YSeO₃F in P2₁/c, P_O (3-fold site), site fraction 1/12 by DFT (r2SCAN) (remark: doubtful: the result may have an error that comes from the set-up or the analysis) -> maximum local spin moment 0.418 μB
HfIr₂Zn (110) surface in Fm3̄m, d_slab = 4.4 Å by vdW-DF3-opt2 (remark: doubtful: it includes the strain energy of another functional's geometry) -> surface energy 2.13 J m⁻²
La₂HfO₅ in Cmcm by hybrid DFT (HSE06) -> calculated largest eigenvalue gap in the neighborhood of the Fermi level 5.046 eV, calculated energy separation between the highest filled and lowest empty states 5.046 eV
Ir₂CoPt in P4mm by DFT (PBEsol) -> D(E) averaged from about 0.4 eV below to about 0.4 eV above EF 1.177 states/eV per atom, spin polarisation near the Fermi level -14.00 %, maximum local spin moment 1.456 μB
In₄Ga₃AlP₈ in Pm, v_In× (site 1 of 4), 32 atoms per supercell, pure elements as reference by DFT (r2SCAN) (remark: doubtful) -> defect formation energy 4.20 eV
NbSiSb (101) surface in P4/nmm, d_slab = 9.9 Å by HISS (remark: doubtful: it includes the strain energy of another functional's geometry) -> surface energy 1.91 J m⁻²
Bi₃SbS₆ (110) surface in Cmc2₁, d_slab = 8.5 Å by r2SCAN+D3(BJ) (remark: doubtful: it includes the strain energy of another functional's geometry) -> surface energy 0.30 J m⁻²
TiAg₃Zn₁₂ in P4/mmm, v_Zn× (site 1 of 5), 32 atoms per supercell, pure elements as reference by MACE-MPA-0 (machine-learned potential) -> defect formation energy 1.36 eV
HfTaV₂Ge₂ in P4mm, Va_Hf×, 24 atoms per supercell, pure elements as reference by DFT (r2SCAN) -> defect formation energy 3.70 eV
HfZrAg in I4mm by OFR2 -> calculated band gap 0.00 eV
K₂FeC₄O₄ in Fddd, Mn_Fe, site fraction 1/4 by DD-PBE0 -> calculated largest eigenvalue gap in the neighborhood of the Fermi level 2.870 eV, calculated energy separation between the highest filled and lowest empty states 2.759 eV, net spin magnetization integrated over the cell 1 μB, maximum local spin moment 0.064 μB
SrCo₂GeP in I4mm, Pb_Ge, site fraction 1/5 by DFT (r2SCAN) -> lattice parameter along the a axis 3.787 Å, lattice constant c 12.29 Å, average nearest-neighbor distance at the 4-coordinate dopant site 2.557 Å, per-atom volume change ΔV/V0 2.777 %
CrP2 in C2/m, (100) surface, 14.1 Å film by hybrid DFT (HSE06) (remark: doubtful: it includes the strain energy of another functional's geometry) -> surface energy 1.74 J m⁻²
Pt₃Pd₂Zn₄ in P3̄m1 by hybrid DFT (HSE06) -> D(E) averaged from about 0.2 eV below to about 0.2 eV above EF 0.214 states/eV per atom
Lu2Ni2In in P4/mbm, (100) surface, 10.8 Å film by optB88-vdW -> vacuum work function 3.30 eV
Sr₂OI₂ in Ibam, Te_I, site fraction 1/12 by r2SCAN+rVV10 (remark: doubtful: it includes the strain energy of another functional's geometry) -> substitution energy 2.38 eV